Relaxed structures from a DFT study of an O vacancy holding one H in amorphous In-Sn oxide (In:Sn = 1:1)

They can include metastable forms and reference structures, such as a clean host or a free molecule. Learned potentials proposed many of the starting structures, and made any amorphous part.

A periodic cell (In28O98Sn28), relaxed in r2SCAN:
154
Lattice="12.6437 0 0 0 12.6437 0 0 0 12.6437" pbc="T T T"
In 3.083 11.375 0
O 8.336 11.611 0.018
Sn 0.019 0.292 0.134
In 6.842 6.132 0.342
O 10.821 6.649 0.492
In 7.685 9.697 0.614
O 11.115 3.866 0.798
O 1.227 4.339 0.779
Sn 3.321 4.999 0.759
O 2.58 6.835 0.789
O 6.344 8.085 0.976
O 10.874 0.448 1.114
O 1.202 11.602 1.066
O 0.488 8.381 1.226
In 8.636 0.549 1.262
O 3.279 2.912 1.279
O 8.392 5.038 1.369
O 5.222 5.153 1.398
O 3.159 9.699 1.363
In 10.902 8.416 1.593
O 3.932 12.608 1.576
O 6.07 10.585 1.73
O 0.686 1.573 1.775
In 5.196 2.182 1.785
O 6.692 0.787 2.105
O 8.955 2.455 2.198
Sn 4.897 8.972 2.219
In 11.135 2.137 2.258
In 11.018 5.423 2.298
Sn 0.952 10.056 2.26
O 11.528 10.249 2.343
O 8.898 9.073 2.37
Sn 1.53 3.368 2.532
In 2.297 0.45 2.758
In 1.907 7.037 2.837
O 2.744 4.999 2.883
Sn 5.523 12.038 2.981
O 8.817 12.04 3.09
O 12.318 3.752 3.225
Sn 8.057 3.97 3.21
O 12.51 6.634 3.243
O 3.992 7.411 3.152
O 6.004 3.417 3.476
In 5.115 5.572 3.468
O 7.277 5.836 3.607
O 10.053 7.121 3.58
Sn 9.93 10.44 3.623
O 6.256 8.409 3.72
O 1.641 8.912 3.728
O 1.48 11.485 3.719
O 4.588 1.116 3.751
O 4.433 10.456 3.805
O 9.878 4.483 3.916
Sn 8.117 7.744 3.918
O 2.145 2.139 3.983
O 10.749 1.743 4.303
In 9.062 0.6 4.778
O 11.488 9.237 4.823
O 8.658 9.502 4.88
Sn 2.664 10.283 4.855
O 10.649 11.736 4.947
O 6.509 12.473 4.941
O 7.893 2.452 5.043
Sn 11.567 7.231 5.013
Sn 5.933 1.858 5.094
Sn 11.301 3.517 5.051
O 4.709 6.014 5.458
In 5.179 8.027 5.478
O 12.057 5.247 5.642
O 7.498 7.391 5.923
In 2.209 2.228 6.047
O 0.744 7.346 5.977
O 3.285 8.737 6.007
O 3.4 11.792 5.974
O 0.095 2.466 6.073
Sn 11.737 10.675 6.228
O 2.509 4.294 6.274
O 1.144 10.253 6.361
O 4.515 2.425 6.505
O 6.015 9.555 6.539
In 5.442 11.473 6.5
O 10.494 7.127 6.747
O 6.75 4.52 6.766
Sn 1.052 5.494 6.795
O 9.461 0.639 6.917
O 10.371 3.168 6.864
In 8.075 9.512 6.868
In 4.579 4.62 6.951
O 12.367 12.297 7.113
Sn 11.428 1.36 7.167
O 6.718 1.323 7.305
In 8.227 3.092 7.276
Sn 1.725 8.505 7.346
O 10.167 10.018 7.322
Sn 7.778 6.202 7.446
O 2.05 1.148 7.744
In 2.298 11.723 7.802
O 2.139 6.678 8.054
O 7.375 11.181 8.068
O 8.979 4.893 8.228
Sn 10.618 8.335 8.333
O 4.623 12.087 8.336
Sn 8.224 0.285 8.52
O 0.308 4.753 8.475
O 8.367 8.035 8.464
O 12.625 9.032 8.472
Sn 5.058 1.435 8.607
O 2.723 9.708 8.602
In 10.931 4.805 8.78
O 3.976 4.892 8.906
O 6.454 6.271 8.934
O 11.886 1.837 9.019
O 8.652 2.192 9.171
O 5.922 3.105 9.44
O 5.383 8.929 9.419
O 1.062 11.781 9.507
O 10.761 6.762 9.598
In 1.249 1.322 9.735
O 3.532 1.558 9.84
In 2.111 5.319 9.832
O 6.584 0.425 9.91
In 6.042 10.985 9.881
O 9.642 12.448 9.861
O 10.45 9.434 10.024
Sn 6.987 7.868 10.18
Sn 5.493 4.953 10.263
Sn 3.566 9.073 10.283
Sn 0.129 10.163 10.29
In 10.352 1.724 10.473
O 1.504 3.287 10.683
O 2.755 7.307 10.693
O 10.739 4.016 10.777
O 7.436 9.717 10.975
In 6.981 2.203 11.073
O 4.381 10.705 11.174
O 0.611 5.8 11.303
O 5.651 6.708 11.306
O 12.291 8.408 11.303
In 9.714 10.947 11.287
O 8.404 6.996 11.407
Sn 10.343 7.659 11.358
O 1.866 9.683 11.399
O 7.131 4.358 11.53
O 3.809 4.491 11.516
O 11.832 11.458 11.563
O 12.104 1.877 11.682
In 3.342 2.301 11.748
O 1.941 0.592 11.855
Sn 12.578 3.932 11.885
O 8.84 1.983 12.038
Sn 1.289 7.63 12.107
O 5.354 2.015 12.356
In 9.211 4.055 12.383
O 9.797 9.196 12.574

A periodic cell (HIn28O97Sn28, charge +1), relaxed in r2SCAN:
154
Lattice="12.6437 0 0 0 12.6437 0 0 0 12.6437" pbc="T T T"
O 8.34 11.607 0.032
Sn -0.001 0.264 0.125
In 6.834 6.119 0.342
O 10.816 6.652 0.499
In 7.686 9.678 0.613
O 11.112 3.868 0.814
O 1.227 4.309 0.784
Sn 3.308 5.004 0.757
O 2.551 6.826 0.798
O 6.339 8.066 0.978
O 1.205 11.6 1.062
O 10.907 0.451 1.162
O 0.477 8.398 1.232
In 8.624 0.542 1.275
O 3.271 2.893 1.294
O 3.145 9.675 1.345
O 8.38 5.02 1.379
O 5.214 5.122 1.406
O 3.982 12.547 1.422
In 10.895 8.432 1.589
In 5.233 2.255 1.713
O 6.088 10.562 1.733
O 0.776 1.55 1.913
O 6.663 0.823 2.136
O 8.941 2.428 2.229
Sn 4.882 8.968 2.205
In 11.119 2.155 2.272
In 11.01 5.437 2.297
Sn 0.929 10.074 2.277
O 8.898 9.072 2.375
O 11.513 10.268 2.352
Sn 1.546 3.375 2.544
In 2.397 0.401 2.627
In 1.884 7.064 2.842
O 2.742 4.996 2.89
Sn 5.468 12.044 2.905
O 3.959 7.412 3.129
O 8.794 12.045 3.103
O 12.339 3.735 3.235
Sn 8.062 3.965 3.221
O 12.5 6.637 3.247
O 5.979 3.404 3.449
In 5.118 5.624 3.468
O 4.369 1.148 3.625
O 7.276 5.813 3.633
O 10.036 7.111 3.591
Sn 9.914 10.445 3.639
O 6.224 8.353 3.712
O 1.625 8.949 3.743
O 1.518 11.55 3.705
O 4.405 10.476 3.762
O 9.894 4.467 3.905
Sn 8.104 7.744 3.924
H 2.145 2.387 4.058
O 10.745 1.75 4.314
In 9.05 0.627 4.767
O 11.47 9.243 4.827
O 8.633 9.501 4.879
Sn 2.668 10.324 4.859
O 6.37 12.548 4.855
Sn 5.842 1.896 4.968
O 7.841 2.449 5.044
Sn 11.55 7.234 5.015
O 10.623 11.742 4.972
Sn 11.313 3.52 5.054
O 4.702 6.035 5.461
In 5.178 8.049 5.509
O 12.064 5.247 5.641
O 7.472 7.398 5.939
O 0.128 2.403 6.006
O 0.735 7.359 5.961
O 3.279 8.762 5.997
O 3.405 11.827 5.986
In 2.231 2.259 6.104
Sn 11.719 10.67 6.243
O 4.469 2.472 6.346
O 2.495 4.316 6.264
O 1.14 10.285 6.356
O 6.016 9.625 6.486
In 5.453 11.549 6.509
O 10.483 7.114 6.747
O 6.744 4.504 6.762
Sn 1.046 5.521 6.8
O 9.41 0.689 6.913
O 10.402 3.159 6.86
In 4.584 4.623 6.941
In 8.058 9.503 6.873
Sn 11.421 1.354 7.159
O 12.313 12.277 7.176
O 6.639 1.257 7.336
In 8.212 3.057 7.253
Sn 1.712 8.521 7.324
O 10.141 10.007 7.322
Sn 7.777 6.181 7.442
O 2.034 1.139 7.759
In 2.325 11.714 7.83
O 2.128 6.699 8.055
O 7.375 11.168 8.087
O 8.987 4.862 8.19
Sn 10.602 8.326 8.329
O 12.607 9.039 8.446
O 4.607 12.036 8.378
Sn 8.209 0.276 8.531
O 0.31 4.745 8.468
O 8.362 8.018 8.467
O 2.718 9.692 8.598
Sn 5.082 1.358 8.72
In 10.93 4.801 8.777
O 3.964 4.88 8.898
O 6.466 6.234 8.941
O 11.872 1.849 9.016
O 8.618 2.19 9.179
O 5.398 8.883 9.389
O 5.899 3.084 9.455
O 1.065 11.769 9.52
O 10.752 6.756 9.596
In 1.218 1.306 9.745
In 2.098 5.313 9.828
O 3.506 1.507 9.866
In 6.05 10.935 9.879
O 9.636 12.453 9.863
O 6.581 0.395 9.96
O 10.463 9.438 10.02
Sn 6.994 7.836 10.181
Sn 5.477 4.938 10.263
Sn 3.577 9.019 10.252
Sn 0.107 10.151 10.274
In 10.344 1.729 10.473
O 1.491 3.274 10.683
O 2.753 7.277 10.705
O 10.735 4.014 10.778
O 7.444 9.69 10.978
In 7.012 2.214 11.07
O 4.391 10.637 11.154
O 0.603 5.792 11.311
O 5.641 6.692 11.306
O 12.286 8.397 11.298
In 9.693 10.937 11.276
O 8.408 6.971 11.415
Sn 10.342 7.649 11.359
O 1.861 9.665 11.375
O 7.135 4.357 11.53
O 3.79 4.481 11.52
O 11.817 11.446 11.563
O 12.088 1.875 11.712
In 3.311 2.296 11.751
O 1.902 0.589 11.864
Sn 12.571 3.933 11.887
O 8.853 1.987 12.059
Sn 1.282 7.633 12.111
O 5.348 2.048 12.314
In 9.214 4.075 12.376
O 9.791 9.19 12.566
In 3.047 11.302 12.571

A periodic cell (HIn28O97Sn28, charge +1), relaxed in HSE06:
154
Lattice="12.6437 0 0 0 12.6437 0 0 0 12.6437" pbc="T T T"
Sn 0.041 0.284 0.125
O 8.382 11.598 0.062
In 6.832 6.104 0.341
O 10.801 6.677 0.531
In 7.713 9.671 0.617
O 11.117 3.896 0.805
O 1.239 4.247 0.755
Sn 3.291 5.009 0.769
O 2.439 6.785 0.81
O 6.425 8.039 1.009
O 3.374 9.504 1.115
O 1.219 11.557 1.079
O 10.943 0.461 1.152
O 0.436 8.51 1.233
In 8.623 0.522 1.308
O 3.289 2.899 1.286
O 8.349 4.99 1.359
O 5.184 5.183 1.414
O 3.974 12.474 1.419
In 10.861 8.43 1.627
In 5.227 2.225 1.692
O 6.18 10.527 1.818
O 0.816 1.531 1.904
O 6.642 0.791 2.108
In 11.116 2.177 2.232
O 8.939 2.411 2.208
Sn 4.943 8.927 2.179
In 11.061 5.439 2.304
O 8.894 9.047 2.417
Sn 0.721 10.157 2.371
O 11.381 10.315 2.362
Sn 1.562 3.358 2.53
In 2.408 0.374 2.616
In 1.889 7.1 2.836
O 2.711 4.997 2.868
Sn 5.459 12.018 2.892
O 3.955 7.411 3.119
O 12.36 3.731 3.211
Sn 8.074 3.961 3.178
O 12.497 6.687 3.237
O 8.761 12.07 3.153
O 6.021 3.382 3.382
In 5.144 5.668 3.466
O 4.352 1.148 3.558
O 7.298 5.785 3.649
O 10.027 7.088 3.65
O 6.218 8.283 3.734
O 1.644 9.008 3.664
Sn 9.823 10.446 3.676
O 4.356 10.468 3.701
O 1.479 11.58 3.735
O 9.916 4.427 3.842
Sn 8.103 7.71 3.966
H 2.146 2.397 4.051
O 10.779 1.746 4.256
In 9.099 0.665 4.786
O 11.477 9.25 4.808
Sn 2.663 10.322 4.841
O 6.285 12.553 4.843
Sn 5.822 1.9 4.887
O 8.609 9.469 4.919
Sn 11.33 3.505 5.026
Sn 11.559 7.246 5.028
O 10.602 11.725 4.968
O 7.814 2.419 5.052
O 4.736 6.034 5.466
In 5.162 8.058 5.525
O 12.062 5.241 5.611
O 0.758 7.348 5.936
O 0.128 2.408 6.008
O 7.482 7.377 5.973
O 3.255 8.752 5.968
O 3.405 11.782 5.992
In 2.227 2.29 6.115
O 4.465 2.539 6.205
Sn 11.71 10.673 6.23
O 2.474 4.334 6.322
O 1.121 10.266 6.337
O 6.014 9.645 6.467
In 5.448 11.569 6.522
O 10.362 3.079 6.76
O 6.742 4.502 6.83
Sn 1.011 5.527 6.81
O 10.587 7.144 6.797
O 9.414 0.638 6.929
In 4.583 4.613 6.934
In 8.04 9.495 6.909
O 12.311 12.289 7.118
Sn 11.419 1.355 7.159
In 8.212 3.049 7.234
Sn 1.697 8.524 7.312
O 10.144 10.008 7.311
O 6.607 1.228 7.39
Sn 7.771 6.173 7.476
O 2.055 1.132 7.741
In 2.327 11.708 7.82
O 9.064 4.87 8.08
O 2.066 6.713 8.074
O 7.384 11.159 8.126
Sn 10.61 8.369 8.355
O 4.612 12.025 8.385
Sn 8.208 0.276 8.543
O 0.27 4.763 8.467
O 8.366 8.023 8.48
O 12.61 9.057 8.462
O 2.722 9.678 8.573
Sn 5.115 1.303 8.813
In 10.928 4.896 8.841
O 3.982 4.929 8.899
O 11.877 1.819 9.011
O 6.521 6.214 9.001
O 8.621 2.193 9.151
O 5.401 8.858 9.412
O 5.87 3.067 9.505
O 1.053 11.771 9.485
O 10.724 6.814 9.633
In 1.233 1.301 9.724
In 2.104 5.344 9.838
O 3.5 1.509 9.873
In 6.063 10.907 9.889
O 9.618 12.477 9.896
O 6.598 0.376 10.007
O 10.478 9.484 10.04
Sn 6.996 7.828 10.214
Sn 3.57 9.03 10.237
Sn 5.472 4.933 10.28
Sn 0.111 10.164 10.271
In 10.349 1.747 10.461
O 1.49 3.276 10.653
O 2.751 7.305 10.732
O 10.737 4.029 10.784
O 7.414 9.671 11.013
In 7.012 2.224 11.096
O 4.347 10.682 11.067
O 0.61 5.796 11.312
O 5.65 6.679 11.32
O 12.284 8.404 11.295
O 1.844 9.675 11.349
In 9.751 10.982 11.316
O 8.424 6.992 11.429
Sn 10.342 7.684 11.393
O 7.137 4.358 11.529
O 3.785 4.491 11.536
O 11.853 11.465 11.567
O 12.079 1.893 11.722
In 3.293 2.309 11.748
O 1.893 0.592 11.865
Sn 12.586 3.932 11.869
O 8.859 2.003 12.04
Sn 1.276 7.682 12.123
O 5.333 2.048 12.304
In 9.222 4.067 12.382
O 9.802 9.213 12.59
In 3.072 11.215 12.597

A periodic cell (In28O98Sn28), relaxed in HSE06:
154
Lattice="12.6437 0 0 0 12.6437 0 0 0 12.6437" pbc="T T T"
In 3.089 11.367 0.01
Sn 0.029 0.308 0.123
O 8.35 11.604 0.064
In 6.837 6.146 0.339
O 10.794 6.684 0.526
In 7.677 9.699 0.63
O 1.244 4.296 0.748
O 11.124 3.904 0.79
Sn 3.322 4.997 0.763
O 2.537 6.808 0.768
O 6.349 8.092 0.998
O 1.202 11.602 1.048
O 10.881 0.468 1.094
O 0.495 8.401 1.204
In 8.631 0.534 1.307
O 3.299 2.92 1.278
O 8.367 5.042 1.35
O 5.21 5.192 1.404
O 3.184 9.695 1.353
In 10.912 8.431 1.612
O 3.909 12.582 1.6
O 0.701 1.568 1.759
In 5.204 2.18 1.798
O 6.082 10.568 1.791
O 6.673 0.757 2.106
O 8.941 2.473 2.131
In 11.134 2.171 2.198
Sn 4.898 8.966 2.236
Sn 0.944 10.06 2.241
In 11.03 5.435 2.309
O 8.909 9.058 2.4
O 11.526 10.241 2.368
Sn 1.538 3.357 2.514
In 2.273 0.444 2.759
In 1.893 7.03 2.81
O 2.709 4.999 2.858
Sn 5.489 12.037 2.994
O 3.976 7.401 3.118
O 8.82 12.052 3.138
O 12.338 3.755 3.202
Sn 8.062 3.98 3.166
O 12.487 6.664 3.236
O 6.05 3.422 3.446
In 5.162 5.622 3.461
O 7.305 5.835 3.617
Sn 9.91 10.431 3.633
O 4.593 1.152 3.726
O 10.027 7.091 3.652
O 6.236 8.347 3.747
O 1.63 8.9 3.692
O 1.492 11.459 3.697
O 4.413 10.444 3.821
O 9.891 4.435 3.861
O 2.132 2.132 3.977
Sn 8.117 7.744 3.96
O 10.782 1.738 4.212
In 9.146 0.618 4.801
O 11.444 9.212 4.827
Sn 2.642 10.235 4.836
O 8.633 9.517 4.901
O 10.691 11.725 4.911
O 7.889 2.394 5.036
Sn 11.314 3.484 5.017
Sn 11.562 7.218 5.033
O 6.392 12.443 4.961
Sn 5.942 1.833 5.081
O 4.736 6.002 5.455
In 5.179 8.017 5.52
O 12.048 5.221 5.623
In 2.21 2.242 6.042
O 0.749 7.312 5.971
O 7.517 7.389 5.957
O 3.266 8.706 5.999
O 3.311 11.731 5.997
O 0.094 2.444 6.061
Sn 11.713 10.653 6.204
O 2.502 4.29 6.318
O 1.089 10.18 6.321
O 4.551 2.435 6.474
In 5.338 11.436 6.492
O 6.007 9.556 6.555
O 10.331 3.045 6.745
O 6.768 4.54 6.818
Sn 1.023 5.473 6.798
O 10.58 7.141 6.811
O 9.53 0.52 6.929
In 4.596 4.605 6.947
In 8.063 9.537 6.892
O 12.417 12.28 7.035
Sn 11.451 1.341 7.175
O 6.761 1.34 7.326
In 8.237 3.096 7.254
Sn 1.707 8.477 7.347
O 10.175 10.027 7.324
Sn 7.802 6.213 7.478
O 2.047 1.145 7.728
In 2.056 11.714 7.706
O 9.076 4.902 8.107
O 2.096 6.659 8.062
O 7.421 11.168 8.126
O 4.692 12.102 8.332
Sn 10.617 8.375 8.364
Sn 8.249 0.286 8.52
O 0.275 4.753 8.471
O 8.377 8.06 8.475
O 12.626 9.026 8.499
Sn 5.115 1.415 8.631
O 2.691 9.727 8.556
O 4.016 4.94 8.902
In 10.941 4.911 8.863
O 11.914 1.784 9.02
O 6.522 6.271 8.983
O 8.707 2.192 9.118
O 5.363 8.934 9.436
O 5.93 3.104 9.467
O 1 11.779 9.499
In 1.297 1.323 9.727
O 10.713 6.824 9.651
O 3.56 1.594 9.82
In 2.142 5.329 9.834
O 6.614 0.44 9.928
In 6.039 10.996 9.869
O 9.634 12.473 9.901
O 10.48 9.494 10.048
Sn 6.969 7.891 10.205
Sn 3.53 9.12 10.242
Sn 5.512 4.956 10.272
Sn 0.095 10.162 10.306
In 10.364 1.746 10.454
O 1.514 3.292 10.66
O 2.754 7.345 10.679
O 10.75 4.032 10.79
O 7.391 9.725 11.004
In 6.973 2.208 11.099
O 4.346 10.734 11.142
O 0.628 5.797 11.285
O 5.657 6.704 11.311
O 12.276 8.404 11.319
In 9.733 10.993 11.329
O 8.39 7.05 11.431
Sn 10.32 7.701 11.403
O 1.842 9.69 11.376
O 7.136 4.364 11.532
O 3.821 4.496 11.522
O 11.841 11.466 11.588
O 12.098 1.9 11.694
In 3.359 2.311 11.737
O 1.945 0.607 11.838
Sn 12.597 3.932 11.868
O 8.842 1.993 12.005
Sn 1.289 7.638 12.084
O 5.353 2.018 12.373
In 9.21 4.025 12.413
O 9.795 9.231 12.6

A periodic cell (HIn28O97Sn28, net moment 1 μB), relaxed in r2SCAN:
154
Lattice="12.6437 0 0 0 12.6437 0 0 0 12.6437" pbc="T T T"
In 3.118 11.309 0.004
O 8.459 11.536 0
Sn 0.1 0.269 0.138
In 6.826 6.098 0.341
O 10.915 6.649 0.514
In 7.749 9.63 0.621
O 11.105 3.875 0.844
O 1.228 4.278 0.782
Sn 3.297 5.014 0.751
O 2.478 6.822 0.847
O 6.38 8.038 1.013
O 10.991 0.417 1.187
In 8.711 0.481 1.249
O 0.438 8.483 1.177
O 1.232 11.593 1.173
O 3.299 2.898 1.283
O 8.334 4.946 1.356
O 5.178 5.212 1.388
O 3.173 9.672 1.432
O 4.077 12.533 1.46
In 5.245 2.136 1.615
In 10.924 8.422 1.65
O 6.149 10.529 1.74
O 6.73 0.751 2.024
O 0.799 1.528 1.986
In 11.125 2.188 2.232
Sn 4.939 8.945 2.237
O 8.995 2.333 2.276
In 11.098 5.431 2.322
Sn 1.004 10.039 2.325
O 8.955 9.062 2.441
Sn 1.569 3.363 2.544
O 11.587 10.218 2.518
In 2.463 0.387 2.628
O 2.754 4.993 2.903
In 1.954 7.04 2.917
Sn 5.57 12.011 2.928
O 8.954 12.012 3.126
O 12.349 3.727 3.24
Sn 8.061 3.913 3.197
O 12.527 6.744 3.244
O 4.019 7.399 3.179
O 5.999 3.37 3.271
In 5.144 5.548 3.483
O 4.436 1.06 3.638
O 7.309 5.788 3.637
O 10.068 7.084 3.651
O 6.29 8.388 3.743
O 9.934 4.397 3.824
O 1.691 8.943 3.815
Sn 9.999 10.412 3.774
O 4.465 10.456 3.784
O 1.578 11.569 3.789
H 2.302 2.415 3.947
Sn 8.135 7.71 3.968
O 10.765 1.671 4.374
In 8.844 0.614 4.771
O 6.541 12.558 4.763
O 7.809 2.526 4.932
O 8.68 9.472 4.946
Sn 2.765 10.335 4.916
Sn 5.83 1.917 4.953
O 11.487 9.287 5.034
Sn 11.303 3.569 5.114
Sn 11.562 7.263 5.059
Sn 12.302 0.532 5.231
O 10.668 11.751 5.175
O 4.797 6.083 5.463
In 5.238 8.079 5.525
O 12.166 5.304 5.576
O 0.271 2.439 5.722
O 4.407 2.981 5.786
In 2.359 2.534 5.954
O 7.493 7.353 5.994
O 0.717 7.465 6.045
O 3.521 11.832 6.02
O 3.349 8.795 6.119
O 2.503 4.555 6.307
O 1.248 10.359 6.422
O 6.032 9.71 6.453
Sn 11.734 10.549 6.621
In 5.559 11.674 6.58
O 8.794 0.875 6.84
O 10.32 3.518 6.786
O 6.827 4.426 6.785
O 10.437 7.104 6.753
Sn 1.021 5.643 6.886
In 8.019 9.438 6.918
O 5.912 1.148 7.047
In 4.661 4.724 6.967
O 12.33 12.398 7.065
In 8.348 3.009 7.26
Sn 1.745 8.606 7.371
O 2.183 1.281 7.538
Sn 7.842 6.079 7.495
O 10.011 9.99 7.476
In 2.418 11.827 7.841
O 7.366 11.147 8.144
O 2.062 6.831 8.185
O 12.441 9.296 8.327
Sn 10.511 8.22 8.408
O 0.38 4.756 8.505
O 8.919 4.796 8.496
O 8.307 7.925 8.492
O 4.533 11.884 8.54
Sn 8.336 0.167 8.624
In 10.971 4.436 8.723
Sn 4.949 1.249 8.826
O 3.936 4.903 8.899
O 6.413 6.181 8.918
O 2.441 9.732 8.889
O 11.721 2.291 8.99
O 8.546 2.101 9.244
In 1.018 1.632 9.298
O 5.806 3.001 9.436
O 5.362 8.836 9.357
O 1.068 12.022 9.435
O 10.828 6.63 9.6
O 3.3 1.507 9.819
O 6.58 0.355 9.898
In 2.089 5.34 9.876
In 6.062 10.872 9.921
O 9.784 12.381 9.901
O 10.112 9.202 10.088
Sn 6.984 7.764 10.192
Sn 0.44 10.27 10.232
Sn 5.453 4.886 10.26
Sn 3.631 8.988 10.355
In 10.4 1.72 10.464
O 1.45 3.302 10.676
O 2.759 7.283 10.806
O 10.708 4.053 10.873
In 7.022 2.183 11.026
O 7.356 9.584 11.044
O 12.376 8.484 11.077
O 5.619 6.659 11.304
O 4.486 10.559 11.28
In 9.902 10.855 11.334
O 0.587 5.815 11.361
Sn 10.366 7.567 11.353
O 7.074 4.303 11.514
O 3.749 4.472 11.511
O 8.406 6.898 11.463
O 1.963 9.736 11.509
O 11.979 11.408 11.543
In 3.205 2.272 11.724
O 12.114 1.871 11.768
Sn 12.537 3.942 11.9
O 2.027 0.527 12.077
O 8.864 1.956 12.055
Sn 1.227 7.649 12.129
O 5.289 1.971 12.202
In 9.193 4.066 12.352
O 9.87 9.125 12.624

A periodic cell (HIn28O97Sn28, net moment 1 μB), relaxed in HSE06:
154
Lattice="12.6437 0 0 0 12.6437 0 0 0 12.6437" pbc="T T T"
In 3.116 11.301 0.005
O 8.484 11.526 0.031
Sn 0.112 0.286 0.148
In 6.818 6.1 0.339
O 10.895 6.678 0.531
In 7.757 9.626 0.635
O 1.237 4.23 0.748
O 11.105 3.9 0.84
Sn 3.294 5.006 0.755
O 2.441 6.794 0.822
O 6.394 8.04 1.026
O 11.006 0.445 1.193
O 0.454 8.499 1.163
O 1.226 11.579 1.154
In 8.709 0.465 1.275
O 3.315 2.904 1.28
O 8.303 4.92 1.339
O 5.165 5.241 1.394
O 3.205 9.667 1.414
O 4.076 12.508 1.468
In 5.245 2.122 1.614
In 10.942 8.446 1.639
O 6.18 10.511 1.79
O 6.718 0.729 2.016
O 0.828 1.513 1.981
In 11.106 2.212 2.227
Sn 4.947 8.941 2.241
O 8.984 2.326 2.259
In 11.098 5.445 2.327
Sn 1.002 10.047 2.322
Sn 1.567 3.353 2.521
O 8.986 9.043 2.468
O 11.593 10.21 2.544
In 2.473 0.381 2.624
O 2.708 4.996 2.872
In 1.943 7.043 2.882
Sn 5.562 12.004 2.932
O 4.008 7.392 3.137
O 6.011 3.361 3.25
O 12.353 3.713 3.221
Sn 8.056 3.902 3.182
O 12.509 6.762 3.237
O 8.962 12.01 3.152
In 5.184 5.603 3.471
O 4.434 1.057 3.628
O 7.333 5.772 3.645
O 10.05 7.049 3.717
O 9.944 4.358 3.787
O 6.282 8.32 3.755
O 1.702 8.94 3.785
O 4.47 10.445 3.787
Sn 9.995 10.401 3.792
O 1.607 11.552 3.766
H 2.302 2.422 3.935
Sn 8.144 7.7 4
O 10.761 1.667 4.374
In 8.843 0.618 4.782
O 6.517 12.565 4.761
Sn 5.82 1.915 4.939
O 7.791 2.518 4.922
Sn 2.764 10.32 4.905
O 11.473 9.281 5.046
O 8.669 9.468 4.959
Sn 11.312 3.565 5.098
Sn 11.564 7.264 5.07
Sn 12.282 0.528 5.236
O 10.662 11.739 5.181
O 4.817 6.089 5.461
O 12.175 5.299 5.559
In 5.249 8.085 5.552
O 0.275 2.428 5.687
O 4.402 2.981 5.77
In 2.354 2.535 5.958
O 7.513 7.343 6.018
O 0.725 7.459 6.035
O 3.518 11.789 6.033
O 3.346 8.782 6.099
O 2.493 4.541 6.343
O 1.238 10.339 6.407
O 6.05 9.717 6.458
Sn 11.734 10.538 6.622
In 5.551 11.674 6.582
O 8.757 0.879 6.842
O 10.337 3.495 6.768
O 6.827 4.43 6.831
O 10.509 7.115 6.794
Sn 1.015 5.649 6.877
In 8.028 9.441 6.937
O 5.865 1.143 7.04
In 4.657 4.719 6.952
O 12.311 12.381 7.053
In 8.366 3.021 7.252
Sn 1.749 8.604 7.357
O 2.154 1.265 7.52
Sn 7.831 6.085 7.526
O 10.021 9.974 7.479
In 2.426 11.819 7.843
O 2.046 6.835 8.172
O 7.375 11.157 8.159
O 12.447 9.315 8.349
Sn 10.519 8.228 8.436
O 0.362 4.79 8.496
O 8.958 4.808 8.453
O 8.307 7.932 8.505
O 4.541 11.89 8.541
Sn 8.328 0.181 8.633
In 10.98 4.422 8.722
Sn 4.961 1.242 8.836
O 2.47 9.73 8.848
O 3.954 4.933 8.894
O 11.731 2.293 9.011
O 6.435 6.186 8.954
O 8.544 2.108 9.229
In 1.023 1.625 9.286
O 5.36 8.837 9.379
O 1.073 12.013 9.425
O 5.786 2.997 9.456
O 10.806 6.655 9.641
O 3.306 1.52 9.8
O 6.582 0.361 9.899
In 2.092 5.348 9.865
In 6.059 10.872 9.922
O 9.759 12.401 9.918
O 10.111 9.225 10.104
Sn 6.976 7.775 10.213
Sn 0.423 10.283 10.238
Sn 5.451 4.89 10.267
Sn 3.616 9.008 10.336
In 10.399 1.727 10.466
O 1.448 3.3 10.65
O 2.749 7.31 10.792
O 10.711 4.05 10.876
In 7.014 2.197 11.028
O 12.366 8.502 11.094
O 7.332 9.592 11.06
O 5.623 6.654 11.31
O 4.463 10.576 11.254
In 9.907 10.874 11.343
O 0.6 5.809 11.351
Sn 10.344 7.591 11.369
O 7.072 4.309 11.5
O 3.752 4.473 11.516
O 8.393 6.933 11.479
O 1.954 9.749 11.476
O 11.977 11.435 11.535
In 3.211 2.275 11.71
O 12.111 1.876 11.776
Sn 12.542 3.937 11.882
O 8.856 1.964 12.039
O 2.036 0.535 12.089
Sn 1.22 7.649 12.109
O 5.289 1.973 12.207
In 9.198 4.049 12.36
O 9.867 9.144 12.634
